HSE06 predicts that the (110) surface plane of tetragonal Ti3Se in I-4 (14.2 Å thick film) has a computed band gap of 0.00 eV. HSE06 predicts that monoclinic La2ZnIrO6 in P2_1/c has a shortest distance between two atoms of 1.986 Å.